Calculated properties

formula, system, theory, remark, result
gaseous Se(iPr)2⁻, "doublet, in loosely held pieces, anion of: diisopropylselenium", ωB97X-D3(BJ), the ion is at best metastable, shortest Se-C distance 1.965 Å
gaseous SeMe(iBu), -, PBE0-D3(BJ), -, shortest Se-C distance (centre to ligand) 1.941 Å; longest Se-C distance (centre to ligand) 1.950 Å; intrinsic atomic orbital charge on the central Se 0.13 e; Bader charge on the central Se 0.17 e